Calculated properties

crystal & symmetry & system & functional & electron affinity [eV] \\
\hline
Br$_{6}$Fr$_{2}$Pd & Fm$\bar{3}$m & (111) face, slab thickness = 18.6 Å & r2SCAN+D3(BJ)+SOC & 5.09 \\
ClHOTh & R$\bar{3}$m & isolated sheet, N = 3 layers & rVV10 & 4.15 \\
LaAuSn & F-43m & (110) surface, 4.9 Å film & LDA & 3.29 \\
16H polytype of CdI2 & P63mc & sheet, 2 layers & HSE12s & 3.63 \\